{"compound": "unsupported 8-cation-layer (101) slab cleaved from ferroelectric o-HfO2 (Pca21)", "system": "polar c axis, -3% in-plane biaxial strain, unpassivated, face labels refer to the polarization before relaxation", "method": "r2SCAN+rVV10", "remark": "not checked against measurements; the film left that phase as it relaxed, and what it became depends on the search", "excess normal force per unit width per face along the 4.86 Å cell edge (positive in tension) [N/m]": 0.75, "half the slab's total excess 2D stress perpendicular to the 4.86 Å lattice vector (tensile positive) [N/m]": 19.80, "unsigned excess shear stress τ per film face along the cell's 4.86 Å side [N/m]": 0.02}